Computed values

formula; case; method; remark; result
hydroxylated hexagonal La2O3(0001) (10.0 OH/nm²); "surface O atom (bonded to 2 H and 2 La; donating an H bond to O; 0.2 Å above the adsorbate-free surface's top heavy atom) beside reacted B2H6 (rearranged), adsorbate coverage of 0.83 per nm²"; PBEsol ΔSCF on r2SCAN+rVV10 geometries; "its lab check passed, but had no case like this; one of several forms of this termination; the surface is metastable, as it has a lower form; the substrate's O line converged slowly; other products may be lower; a little less sure, as it converged slowly"; core-level O 1s binding-energy shift (relative to the substrate's own line) 3.94 eV
amorphous In-Ga-Zn oxide (In:Ga:Zn = 1:3:6); "O atom (of a hydroxyl; neighbours Ga at 1.96 Å (which has 5 O), Zn at 2.11 Å (5 O); H at 0.981 Å; 0.98 Å from the defect) at interstitial H (charge -1; as a hydroxyl; nearest metals Ga at 2.5 Å, Zn at 2.7 Å, Ga at 2.8 Å, Zn at 2.9 Å and In at 2.9 Å)"; HSE06 ΔSCF on r2SCAN geometries; "a learned potential made the glass; metals trap two of the electrons, and in HSE06 such forms are almost never as stable as charge +1; includes a lasting rearrangement of the glass; without the cell's charged background, about 0.2 eV higher per unit of positive charge"; core-level O 1s binding-energy shift (relative to its element's mean in the defect-free film) -0.07 eV
amorphous In-Ga oxide (In:Ga = 3:1); "O atom (neighbours In at 2.12 Å (which has 5 O), In at 2.22 Å (6 O), In at 2.26 Å (6 O), In at 2.26 Å (6 O); 2.33 Å from the defect) at an O vacancy (charge +2; the missing O was bonded to 2 In and 1 Ga; nearest metals Ga at 2.3 Å, In at 2.5 Å, In at 2.5 Å, Ga at 2.6 Å and In at 2.9 Å)"; r2SCAN ΔSCF; "not checked against measurements; a learned potential made the glass; without the cell's charged background, about 0.2 eV higher per unit of positive charge"; core-level O 1s binding-energy shift (relative to its element's mean in the defect-free film) 0.58 eV
amorphous HfO2 on monolayer MoS2; "O atom (bonded to 2 Hf at 1.92 to 1.96 Å with an angle of 137°; 4.7 Å from the defect's centre; 6.5 Å into the amorphous HfO2 from the other interface) at an O vacancy (charge 0; 5.1 Å into the amorphous HfO2 from the interface) in a stack"; HSE06 ΔSCF on HSE06+D3(BJ) geometries; "atoms' shifts narrowly missed their lab check; one small model of the interface"; core-level O 1s binding-energy shift (relative to the mean line inside the amorphous HfO2 without the defect) -0.55 eV